Computed values

| Compound | Symmetry | Case | Functional | Remark | Result |
|---|---|---|---|---|---|
| chlorinated monoclinic HfO2(-111), with 9.2 Cl per nm² | - | reaction Hf(NMe2)* + Cl* + HNMe2(g) → Hf(NMe2)2* + HCl(g) at a top Hf atom (originally bonded to 4 O and 3 Cl), 1.31 nm² cell | ωB97M-V//r2SCAN+rVV10 | not checked against measurements; includes the strain of a crowded layer; may include a rearrangement of the surface | ΔE of ligand uptake 0.82 eV |
| 180° domain wall on (11-20) in R3c LiTaO3 | - | the Y wall, at +1% biaxial strain across the polar axis | PBEsol | - | tanh-profile domain wall width, 2ξ 2.9 Å |
| single rhodium atom adsorbed on the Al/Rh-terminated (211) face of RhAl in the CsCl structure | - | ideal cut | PBEsol + transition-state theory with r2SCAN vibrations | the same calculation in r2SCAN missed its lab check on pure metals' adatoms; a lower path may exist; this ideal face wouldn't be stable in equilibrium | lg D_defect (D in cm²/s, 300 °C, ⊥ [01-1]) -20.0; log10 of the surface diffusion coefficient for mass transport times layer thickness, δD_s in cm³/s, at 100 °C across [01-1] for the stoichiometric crystal -54.3; log10 of the surface diffusion coefficient for mass transport times layer thickness, δD_s in cm³/s, at 300 °C across [01-1] for the stoichiometric crystal -38.0; log10 of the surface diffusion coefficient for mass transport times layer thickness, δD_s in cm³/s, at 400 °C across [01-1] for the stoichiometric crystal -33.5 |
| gaseous VCl2 | - | name: vanadium dichloride | ωB97M-V without VV10//ωB97X-D3(BJ) | not checked against measurements | isotropic static electronic polarizability 8.92 Å3 |
| Ge3Ir2Lu3 | Cmcm | r2SCAN structure, axes a < b < c | PBEsol + Boltzmann transport with a constant mean free path | the same calculation in r2SCAN missed its lab check; the mean Hall coefficient's sign depends on the scattering that is assumed; so anisotropic that a polycrystal's value can lie far from the mean | low-field Hall coefficient R0 for H ∥ a at T = 295 K -8.27 ×10⁻¹⁰ m³/C; 295 K ordinary Hall coeff. (low field, B along b, − for electrons, + for holes) 0.839 ×10⁻¹⁰ m³/C; RH (ordinary, B → 0, B ∥ c, T = 295 K, negative if electron-like) 1.67 ×10⁻¹⁰ m³/C; orientationally averaged weak-field ordinary Hall coefficient at 295 K -1.92 ×10⁻¹⁰ m³/C |
| amorphous indium zinc oxide with an atomic In:Zn ratio of 1:3 | - | In atom (bonded to 5 O at 2.07 to 2.16 Å), defect-free, quenched sample 2 | r2SCAN | such values missed their lab check, which had only other elements; a learned potential made the glass | ¹¹⁵In quadrupole coupling C_Q (eQV_zz/h) 100 MHz; quadrupole asymmetry parameter η 0.59 |
| Ti2/Al(111) | - | lowest form found, unreacted with the surface | r2SCAN+rVV10 | this method missed its lab check | Eb = [n E_adatom/slab − E_cluster/slab − (n − 1) E_slab]/n 0.45 eV; adatom detachment energy (one atom, final state an isolated adatom) 0.89 eV; excess energy per atom relative to the bulk metal 1.48 eV; Eb/n relative to isolated gas-phase atoms (positive = bound) 3.40 eV |
| the reaction NH2* + O* → NH* + OH* on Rh(111) | - | - | RPBE//rev-vdW-DF2 | - | transition-state energy relative to the separately adsorbed reactants 1.24 eV |
| amorphous indium gallium zinc oxide with an atomic ratio of In:Ga:Zn = 2:1:1 | - | Ga atom (neighbours O at 1.82, 1.83 and 1.90 Å; H at 1.59 Å; nearest metal Ga at 3.07 Å; 1.59 Å from the defect) at an O vacancy holding one H (charge -1; as H on metal; the missing O was bonded to 2 In and 1 Ga; nearest metals In at 1.9 Å, Ga at 2.1 Å, In at 2.3 Å, Zn at 2.7 Å and Zn at 3.2 Å) | HSE06 on r2SCAN geometries | such values missed their lab check; a learned potential made the glass; it may ionize in a larger cell; metals trap two of the electrons, and in HSE06 such forms are almost never as stable as charge +1; the sign means little, as η is near 1 | ⁷¹Ga quadrupole coupling C_Q (eQV_zz/h) 15.4 MHz; quadrupole asymmetry parameter η 0.91 |
| clean Cu(111) surface versus an a-HfO2 surface with 6.7 OH groups per nm² | - | initial uptake of HfI4 after the inhibitor (dimethylamino)trimethylsilane (100 Pa; a full layer wherever it stays), precursor at 10 Pa | transition-state theory on optB88-vdW//r2SCAN+rVV10 (no better than guessing on published processes) | r2SCAN+rVV10 missed its lab check on sticking probabilities; first steps on ideal surfaces, not a film's selectivity; one patch of a glass that a learned potential made; this approach missed its lab check on selectivity; uptake on Cu(111) may be too high; uptake on HfO2 is rough | log10(R_Cu(111)/R_HfO2) for uptake at 150 °C 5.2; log10(R_Cu(111)/R_HfO2) for uptake at 250 °C 5.3 |
| CoSi2 | Fm-3m | Zn_Co | RPBE | not checked against measurements | formation energy relative to the most stable Zn site in the extreme Co-rich limit, where a native defect has zero formation energy 0.61 eV; formation energy relative to the most stable Zn site in the extreme Si-rich limit, where a native defect has zero formation energy 0.00 eV; ΔEf relative to the most stable Zn site (midpoint chemical potentials) 0.00 eV |
| a single W adatom on Cu(111) with Zn in a quarter of its top layer | - | - | RPBE | not checked against measurements; the added element's arrangement is assumed | adatom migration barrier for hopping in the most favorable direction 0.228 eV |
| amorphous indium gallium zinc oxide with an atomic ratio of In:Ga:Zn = 5:1:6 | - | In atom (neighbours O at 2.08, 2.13, 2.18, 2.26, 2.28 and 2.44 Å; nearest metal In at 3.17 Å; 1.74 Å from the defect) at an O vacancy (charge +2; the missing O was bonded to 4 In; nearest metals In at 1.7 Å, In at 2.1 Å, In at 2.3 Å, In at 2.5 Å and Zn at 3.2 Å) | LAK on r2SCAN geometries | such values missed their lab check, which had only other elements; a learned potential made the glass; includes a lasting rearrangement of the glass; the sign means little, as η is near 1 | ¹¹⁵In quadrupole coupling C_Q (eQV_zz/h) -246 MHz; quadrupole asymmetry parameter η 0.94 |
| bare Co(0001) | - | reaction [C2H5O]* + Ru(EtCp)2 → EtCp* + [C2H5O]Ru(EtCp) (Ru(EtCp)2 = bis(ethylcyclopentadienyl)ruthenium) at a full inhibitor layer of ethanol (bound by EtOH → C2H5O* + ½ H2; 5.4 per nm²), 1.47 nm² cell | optB88-vdW//r2SCAN+rVV10 | not checked against measurements; a higher saddle may lie on the way; an inhibitor lifts off the surface, over an unknown barrier; an unconfirmed saddle | ETS relative to the separated reactants 2.53 eV; activation energy from the adsorbed state 3.32 eV |
| CH2CO(ads) → CH2C(ads) + O(ads) on the Ru(10-11) surface | - | - | harmonic transition-state theory on r2SCAN+rVV10//rev-vdW-DF2 | the same calculation in rev-vdW-DF2 missed its lab check on barriers | log₁₀ of the forward rate constant kf (s⁻¹) at 200 °C 4.8; log₁₀ of the forward rate constant kf (s⁻¹) at 300 °C 6.3; log₁₀ of the forward rate constant kf (s⁻¹) at 400 °C 7.3; base-10 logarithm of the per-site reverse rate constant in s⁻¹ at 300 °C and unit coverages -2.6; log₁₀ of the surface reaction probability per collision from the gas phase at 300 °C 0.0 |
| gas-phase reaction BH2(nPr) → BH2 + nPr | - | - | a collision-limit estimate on ωB97M-V//PBE0-D3(BJ) | not checked against measurements | maximum possible log10 k∞ at 200 °C, k∞ in s⁻¹ -29.4; maximum possible log10 k∞ at 300 °C, k∞ in s⁻¹ -21.0; maximum possible log10 k∞ at 400 °C, k∞ in s⁻¹ -15.1 |
| H at an O vacancy site in amorphous In Zn oxide with In and Zn in the atomic ratio 5:1 | - | mean over sites | HSE06 (relaxed in HSE06) | a learned potential made the glass; not checked against measurements | H incorporation energy per atom in the vacancy, referenced to H2 gas, charge +2 when empty and +1 when filled, Fermi level at the CBM (negative is favorable) -0.02 eV; H incorporation energy per atom in the vacancy, referenced to H2 gas, charge 0 when empty and +1 when filled, Fermi level at the CBM (negative is favorable) -0.81 eV |
| aqueous cleavage of the Si-O bond of SiF-O at a corner of the cage Si4O6, whose other corners bear H (a cluster model of SiO2) by HF with H3O⁺ | - | 3 further explicit waters, etchant at 1 mol/L, its parts already together, associative path | r2SCAN-D4/SMD//B3LYP-D4 | this method missed its lab check; in ωB97M-V/SMD it lies below a neighboring minimum, so is no barrier from that side | ΔG‡ of the second TS (Si–O scission with H transfer, 25 °C) measured from the separated reactants 19.0 kJ/mol |
| B2Ta3 | P4/mbm | - | RPBE + Boltzmann transport | the same calculation in r2SCAN missed its lab check | phonon-limited electrical resistivity along a at 673 K 30.4 μΩ cm; electron-phonon resistivity at 673 K along [001] 18.1 μΩ cm; directionally averaged electron-phonon resistivity at 673 K 24.8 μΩ cm |
| wurtzite Al0.67Sc0.33N co-doped with Ca (4.17% of cation sites) and Si (4.17% of cation sites) | - | stress-free, one quasi-random Al28Sc16Si2Ca2N48 cell | r2SCAN | the same calculation in r2SCAN+rVV10 missed its lab check | kt^2 18.0 % |
| Si-I | - | Mo_Si, charge 0, spin 1, about Td symmetry, nucleus: Mo with 4 Si at 2.44 to 2.45 Å, part of the defect and with the most spin | r2SCAN on HSE06 geometries | - | site spin magnetisation (Voronoi-cell integration) 1.712 electrons |
| an adlayer of CH3 on Si-terminated NbSi2(10-12) | - | 1.53 nm² cell | rev-vdW-DF2 | not checked against measurements | average E_ads at 0.7 adsorbates/nm², negative for exothermic adsorption -2.55 eV; average E_ads at 2.6 adsorbates/nm², negative for exothermic adsorption -2.52 eV; average E_ads at 3.9 adsorbates/nm², negative for exothermic adsorption -2.49 eV; average E_ads at 5.2 adsorbates/nm², negative for exothermic adsorption -2.48 eV |
| gaseous FeMe | - | name: methyliron | binary-encounter-Bethe (BEB) theory on Hartree-Fock orbitals with an ωB97M-V threshold | not checked against measurements; Hartree-Fock's electronic state may differ from DFT's | total electron impact ionisation cross-section at 8 eV 0.193 Å²; total electron impact ionisation cross-section at 10 eV 0.689 Å²; total electron impact ionisation cross-section at 12 eV 1.25 Å²; total electron impact ionisation cross-section at 15 eV 2.10 Å²; total electron impact ionisation cross-section at 20 eV 3.60 Å²; total electron impact ionisation cross-section at 30 eV 5.45 Å² |
| cubic AsIn | F-43m | B_i | HSE06 | a charge may not be stable; a lower state may be missing; this method missed its lab check | maximum stable charge state, q_max 3 e |
| the aqueous cleavage of the B-O bond of B(OH)2-OSi(OH)3 (a cluster model of borosilicate glass) by H3PO4 | - | 3 further explicit waters, etchant at 1 mol/L, associative path | r2SCAN-D4/SMD//B3LYP-D4 | this method missed its lab check; the change with temperature is unreliable | lg(k/s⁻¹) per bond from Eyring theory at 80 °C and c(etchant) = 1 mol/L 5.0; lg(k/s⁻¹) per bond from Eyring theory at 160 °C and c(etchant) = 1 mol/L 4.5 |
| gas-phase reaction IrBr → Ir + Br | - | - | PBE0-D3(BJ) | spin-orbit coupling is treated only roughly | R(Ir-Br_LG) in the reactant, LG = leaving group 2.280 Å; total Wiberg-Mayer bond order to the dissociating ligand 1.16; relaxed bond stiffness (inverse compliance) of the bond being cleaved 257 N/m; sum of Bader atomic charges over the leaving ligand in the reactant -0.26 e; vertical bond dissociation energy, electronic energy only 311 kJ/mol |
| gas-phase dissociation HfCl2(OMe) → HfCl(OMe) + Cl | - | - | B2GP-PLYP-D3(BJ)//ωB97X-D3(BJ) | not checked against measurements; the spin-orbit correction may lower a closed shell slightly too much | bond cleavage energy at 0 K 5.10 eV |
| S substituting for Cu at the (101)[010] symmetric tilt grain boundary in θ-CuAl2 | - | 4.34 solute atoms per nm² | PBEsol + Landauer transport | the same calculation in r2SCAN missed its lab check on pure metals' clean boundaries; a lower structure of the clean boundary exists; the solute changed the boundary's structure; may not be converged | solute contribution to the specific grain boundary resistance 0.787 fΩ m²; area-specific resistance 1.42 fΩ m²; average reflection probability R 59.0 %; Landauer conductance per unit area 0.4145 ×10¹⁵ S/m² |
| surface reaction SiF2_ads → SiF_ads + F_ads on Ti5Si3(0001), Si/Ti termination | - | - | harmonic transition-state theory on RPBE//rev-vdW-DF2 | the program warned about an electronic state; its magnetic state may differ from rev-vdW-DF2's; the barrier may be too low, as DFT didn't follow the whole path | log₁₀ of the forward rate constant kf (s⁻¹) at 200 °C 9.5; log₁₀ of the forward rate constant kf (s⁻¹) at 300 °C 10.2; log₁₀ of the forward rate constant kf (s⁻¹) at 400 °C 10.7 |
| gas-phase ion-pair dissociation e⁻ + CHF2Cl → CHFCl⁺ + F⁻ + e⁻ | - | - | B2GP-PLYP-D3(BJ)//ωB97X-D3(BJ) | not checked against measurements | thermochemical onset at 0 K 10.00 eV |
| electron-induced loss of a singly charged hydrogen cation from gas-phase SrH2 leaving neutral SrH and 2 free electrons | - | - | CCSD(T)//ωB97X-D3(BJ) | not checked against measurements | thermochemical onset at 0 K 15.98 eV |
| gas-phase reaction HfCpCl3 + Si(OH)(CH3)(OSiH3)2 → Hf(OSi(CH3)(OSiH3)2)CpCl2 + HCl | - | second reactant: a molecular model of a silanol beside a methyl; surface modeled: a low-k organosilicate | transition-state theory with Eckart tunneling on r2SCAN-D4//ωB97X-D3(BJ) | not checked against measurements; overstated, as the saddle lies below the reactants | log10(k∞/cm³ molecule⁻¹ s⁻¹) at 100 °C -16.9; log10(k∞/cm³ molecule⁻¹ s⁻¹) at 200 °C -17.2; log10(k∞/cm³ molecule⁻¹ s⁻¹) at 300 °C -17.3; log10(k∞/cm³ molecule⁻¹ s⁻¹) at 400 °C -17.3 |